According to DFT (r2SCAN), trigonal Ag2 Cu1 Pt3 (space group P-3m1, no. 164) has a K_0 of 191 GPa. According to DFT (r2SCAN), monoclinic Si2 Sr3 Zn4 (space group C2/m, no. 12) has a K_0 of 48 GPa. According to DFT (r2SCAN), orthorhombic Cu1 La2 Si3 (space group Fmmm, no. 69) has a K_0 of 94 GPa. According to DFT (r2SCAN), B20 AuBe has a K_0 of 160 GPa. At the DFT (r2SCAN) level, cubic Gd1 N1 (space group Fm-3m, no. 225) shows a K_0 of 159 GPa. According to DFT (r2SCAN), tetragonal Al1 Au1 Pd2 (space group P4/mmm, no. 123) has a K_0 of 166 GPa. At the DFT (r2SCAN) level, tetragonal Fe1 Ga5 (space group I4/mcm, no. 140) shows a K_0 of 82 GPa. According to DFT (r2SCAN), monoclinic Au1 O6 Sb2 (space group P2_1/c, no. 14) has a K_0 of 159 GPa. According to DFT (r2SCAN), NiAs-type RhBi has a K_0 of 128 GPa. According to DFT (r2SCAN), Ba4SrHf5O15 (space group R-3m) has a K_0 of 172 GPa. According to DFT (r2SCAN), rhombohedral Li7 Nb1 O6 (space group R3, no. 146) has a K_0 of 102 GPa. According to DFT (r2SCAN), rhombohedral Al1 Fe3 Y2 (space group R-3m, no. 166) has a K_0 of 85 GPa. According to DFT (r2SCAN), tetragonal Ge1 Hf1 Rh4 Zn2 (space group P4/mmm, no. 123) has a K_0 of 207 GPa. At the DFT (r2SCAN) level, rhombohedral Se2 Sn1 Ti1 (space group R-3m, no. 166) shows a K_0 of 47 GPa. At the DFT (r2SCAN) level, tetragonal Al1 Si3 W2 (space group P4mm, no. 99) shows a K_0 of 217 GPa. According to DFT (r2SCAN), monoclinic Al5 Pd2 (space group C2/c, no. 15) has a K_0 of 124 GPa. At the DFT (r2SCAN) level, PrMnGe (space group P4/nmm) shows a K_0 of 74 GPa. At the DFT (r2SCAN) level, orthorhombic Co2 S3 (space group Pbcn, no. 60) shows a K_0 of 148 GPa. At the DFT (r2SCAN) level, orthorhombic Fe1 P1 Ru1 (space group Pnma, no. 62) shows a K_0 of 214 GPa. According to DFT (r2SCAN), monoclinic Ag3 As2 In1 O8 (space group C2/m, no. 12) has a K_0 of 98 GPa. According to DFT (r2SCAN), Y3IrPdAgIn3 (space group P-6) has a K_0 of 92 GPa. At the DFT (r2SCAN) level, YNbGe (space group P4/nmm) shows a K_0 of 107 GPa. At the DFT (r2SCAN) level, HfNb2C3 (space group Immm) shows a K_0 of 291 GPa. According to DFT (r2SCAN), tetragonal In1 Sr2 (space group I4/mmm, no. 139) has a K_0 of 20 GPa.